Simulation summary

| compound | symmetry | system | functional | result |
|---|---|---|---|---|
| AgSiSb | R3m | - | PET-OMat-S (machine-learned potential) | V/N 29.5 Å^3/atom |
| CuZr₂N | R3m | - | GGA-PBEsol | θD from the mean sound velocity 361.3 K |
| B4 MgSe | - | ε_[112̄0] = +0.75%, uniaxial | r2SCAN meta-GGA | strain energy 0.216 meV per atom; tension-positive uniaxial stress 0.360 GPa |
| In₂IClBr₄ | P1 | - | MACE-MPA-0+D3(BJ) (machine-learned potential) | G_Hill 6.33 GPa; VRH-averaged elastic modulus E 15.77 GPa; highest phonon frequency at q = 0 for the cell used in the calculation 238.4 1/cm; enthalpy of mixing ΔH_mix from the Cm end members InClBr₂ and InIBr₂ 1.413 meV per atom; Poisson's ratio from the Hill-averaged bulk and shear moduli 0.246 |